Computed values

## Na2LiF3 (P-3m1, #164), point defect Mn_Li, 1 of 4 replaced
TPSS results
remark: doubtful: it includes the strain energy of another functional's geometry
substitution energy: 4.71 eV

## Ge7Si5 (P3m1), Bi substituting for Si (site 4 of 5), 1 in 15
DFT (LDA) results
remark: doubtful: it includes the strain energy of another functional's geometry
substitution energy: 1.38 eV

## NaMo3S3 (P63/m), Cd substituting for Na, 1 in 4
AM05 results
remark: doubtful: it includes the strain energy of another functional's geometry
substitution energy: 1.94 eV

## NbWSe3Te (P3m1, #156), point defect Ti_Nb, 1 of 4 replaced
rev-vdW-DF2 results
remark: doubtful: it includes the strain energy of another functional's geometry
substitution energy: -0.51 eV

## ZrTiS3Se (P3m1, #156), point defect P_S (site 2 of 3), 1 of 12 replaced
DFT (LDA) results
substitution energy: 2.32 eV

## Pb5SeTe4 (Fmmm, #69), point defect Ag_Pb (next to 4 Se and 2 Te), 1 of 15 replaced
PET-OMat-S (machine-learned potential) results
remark: doubtful
substitution energy: 1.16 eV

## Cs2LiCl3 (P21/m, #11), point defect Se_Cl (7-fold site), 1 of 12 replaced
MACE-MPA-0 (machine-learned potential) results
substitution energy: 2.96 eV

## NaNO2 (Imm2), P substituting for O, 1 in 16
DFT-r2SCAN results
substitution energy: 3.69 eV

## alpha-silicon nitride, point defect C_N (site 2 of 4), 1 of 16 replaced
SCAN results
remark: doubtful: it includes the strain energy of another functional's geometry
substitution energy: 3.52 eV

## hexagonal Laves phase ZrOs2, point defect Sc_Zr, 1 of 12 replaced
r²SCAN+SOC results
remark: doubtful: it includes the strain energy of another functional's geometry
substitution energy: -0.02 eV

## Au2P3 (C2/m, #12), point defect Ag_Au (2-fold site), 1 of 12 replaced
PBE+D3 results
remark: doubtful: it includes the strain energy of another functional's geometry
substitution energy: 0.28 eV

## MgZn2S3 (R3m, #160), point defect In_Zn (site 3 of 4), 1 of 16 replaced
DFT-PBE results
substitution energy: 1.70 eV

## Sn2GeSi (R3m, #160), point defect Ga_Sn (next to 1 Si and 3 Sn), 1 of 14 replaced
DFT-PBE results
substitution energy: -0.36 eV

## BeGeAs2 (R3m), Si substituting for Ge, 1 in 7
DFT (LDA) results
remark: doubtful: it includes the strain energy of another functional's geometry
substitution energy: -0.15 eV

## GeSi7 (R3m, #160), point defect Ga_Ge, +1% biaxial strain in the (0001) plane (cubic {111}), 1 in 4 substituted
MACE-MPA-0 (machine-learned potential) results
substitution energy: 0.30 eV

## HfPtSi (Pnma, #62), point defect Co_Pt, 1 of 8 replaced
DFT-PBE results
substitution energy: 0.79 eV